When Y<sub>3</sub>LuAg<sub>2</sub>O<sub>4</sub> (yttrium lutetium silver oxide) (Amm2) is calculated with r²SCAN-L (remark: doubtful: it includes the strain energy of another functional's geometry), the Y<sub>2</sub>AgO<sub>2</sub>–Lu<sub>2</sub>AgO<sub>2</sub> mixing energy (I4/mmm endmembers as reference) is 1.285 meV per atom.
We ran HISS on the Fe-In compound FeIn<sub>3</sub> (P4<sub>2</sub>/mnm) (at the lattice parameters of RuIn<sub>3</sub>) and found that its magnetic moment is 0.67 μ_B/atom.
We ran r²SCAN+D3(BJ) on InBiS (indium bismuth sulfide) (C2/m) and found that its a is 12.47 Å, its unit cell dimension b is 4.082 Å, its unit-cell parameter c is 7.853 Å, its density is 6.537 g/cm3, its average nearest-neighbor distance ⟨d<sub>NN</sub>⟩ is 2.663 Å and its avg. distance from In to its 4 NNs is 2.644 Å.
When TlHg<sub>2</sub>LiSe<sub>2</sub>S<sub>2</sub> (C2) is calculated with HISS, the atomic volume is 26.0 Å^3/atom.
We ran HSE06 hybrid DFT on MnSbO<sub>2</sub>I (P2<sub>1</sub>/m) (remark: not the ground state; doubtful) and found that its effective mass of electrons is 0.86 m_0.
When MgSc<sub>3</sub>N (magnesium scandium nitride) (Pm-3m) is calculated with DFT (PBEsol), the atomic volume is 18.0 Å^3/atom.
When Al3PAsSb (Cm) is calculated with r2SCAN meta-GGA, the effective mass of electrons is 0.33 m_0.
When the Mg-Y-Rh compound MgY<sub>2</sub>Rh<sub>2</sub> (Immm) (at p = 1.5 GPa) is calculated with r2SCAN meta-GGA, the maximum first-shell bond length around rhodium is 3.202 Å and the relative volume variation is -1.490 %.
When Sc3Al (Pm-3m) is calculated with TPSS, the near-Fermi-level density of states (DOS, window half-width ≈ 0.2 eV) is 1.419 states/eV per atom and the mean Fermi velocity ⟨v<sub>F</sub>⟩ is 2.301 10⁵ m/s.
When MgGeAsP (I212121) is calculated with AK13, the calculated min. direct gap is 2.263 eV.
We ran r2SCAN meta-GGA on half-Heusler BiCoHf (remark: without LO-TO splitting) and found that its highest optical phonon frequency at Γ is 219 cm⁻¹.
When Ca<sub>2</sub>RhNiGe<sub>2</sub> (calcium rhodium nickel germanide) (P-4m2) is calculated with r2SCAN meta-GGA, the atomic volume is 19.7 Å^3/atom.